## single hydrogen atom at an oxygen vacancy site in amorphous Al-Sn-Zn oxide, cation ratio Al:Sn:Zn = 1:2:4, q = -1, H–Zn = 1.68 and 1.71 Å, nearest O at 2.73 Å from H
DFT (r2SCAN) results
remark: a learned potential made the glass; this method's wavenumbers just missed their lab check
highest-frequency H vibrational mode (harmonic): 1562 1/cm
net atomic charge of H from Bader analysis: -0.45 e

## single hydrogen atom at an oxygen vacancy site in amorphous In-Si-Zn oxide, cation ratio In:Si:Zn = 3:1:2, charge state q = +1, hydrogen forming 1.62 and 2.20 Å bonds to Zn and a bond of 2.34 Å to In, with its nearest O at 2.75 Å
DFT (r2SCAN) results
remark: a learned potential made the glass; this method's wavenumbers just missed their lab check
highest-frequency H vibrational mode (harmonic): 1442 1/cm
net atomic charge of H from Bader analysis: -0.44 e